Q: What does PET-MAD-S 1.6 (machine-learned potential) give for GeBi2Te4 in R3m (R3m-type order, 20% pairs of dissimilar atoms) (remark: doubtful: it includes the strain energy of another functional's geometry)?
A: The total energy minus that of the R-3m configuration in which 40% of pairs are unlike is 15.12 meV/atom.

Task: estimate the MS0 result for SrBi2S4 in R3m (R3m order with 10% unlike pairs) (remark: doubtful: it includes the strain energy of another functional's geometry).
Answer: total energy minus that of the R-3m configuration in which 40% of pairs are unlike 128.1 meV/atom

Q: What does DFT (LDA) give for SiSb2Te4 in R-3m (R-3m order with 20% unlike pairs) (remark: doubtful: it includes the strain energy of another functional's geometry)?
A: The total energy minus that of the R-3m configuration in which 40% of pairs are unlike is 9.431 meV/atom.